1. Br1 H1 S1 Tl2 (P21/m): DFT-r2SCAN cell parameter a 6.611 Å, cell length b 4.660 Å, c-axis length 9.399 Å, crystal density 6.374 g/cm3, ⟨d_NN⟩ 2.396 Å, β angle of the conventional unit cell 110.1 degrees
2. Mo1 Si2 Ti1 (Pmm2): DFT-PBEsol cell parameter a 3.070 Å, cell length b 3.997 Å, c-axis length 4.656 Å, crystal density 5.814 g/cm3, ⟨d_NN⟩ 2.600 Å
3. Ga2 S1 Te1 (P63mc): HSE06+D3 cell parameter a 3.844 Å, c-axis length 16.70 Å, crystal density 4.648 g/cm3, ⟨d_NN⟩ 2.470 Å, minimum distance from Te to its nearest neighbors 2.601 Å, maximum distance from Te to its first-shell neighbors 2.601 Å
4. Sb2 Se1 Te2 (C2/m): r2SCAN+D3(BJ) cell parameter a 7.270 Å, cell length b 4.194 Å, c-axis length 10.43 Å, crystal density 6.202 g/cm3, ⟨d_NN⟩ 2.981 Å, mean separation ⟨d⟩ between antimony and its 6 closest neighbors 2.991 Å
5. Al5 Ga2 P4 Sb3 (R3m), +3% (11-20) biaxial strain: DFT-r2SCAN cell parameter a 4.151 Å, c-axis length 72.28 Å, crystal density 3.609 g/cm3, ⟨d_NN⟩ 2.476 Å, minimum distance from Sb to its nearest neighbors 2.597 Å, maximum distance from Sb to its first-shell neighbors 2.730 Å
6. Ge1 Ta1 (Fdd2): DFT-r2SCAN cell parameter a 4.885 Å, cell length b 4.886 Å, c-axis length 11.93 Å, crystal density 11.83 g/cm3, ⟨d_NN⟩ 2.611 Å, mean separation ⟨d⟩ between germanium and its 6 closest neighbors 2.636 Å
7. ZrNiGe (P-62m): DFT-r2SCAN cell parameter a 6.492 Å, c-axis length 3.840 Å, crystal density 7.909 g/cm3, ⟨d_NN⟩ 2.566 Å
8. Ga1 La2 Si3 (C2): DFT-r2SCAN cell parameter a 6.169 Å, cell length b 13.98 Å, c-axis length 4.332 Å, crystal density 5.389 g/cm3, ⟨d_NN⟩ 2.617 Å, mean separation ⟨d⟩ between silicon and its 3 closest neighbors 2.421 Å